First-principles data

- AlRbCs2Cl6 [#225]: DFT-LDA depth of absorption at 30.4 nm by TDDFT 141.2 nm, depth of absorption at 58.4 nm by TDDFT 12.6 nm, reflectance at 30.4 nm by TDDFT 0.40 %, reflectance at 58.4 nm by TDDFT 6.8 %, depth of absorption at 30.4 nm over that at 58.4 nm 11.2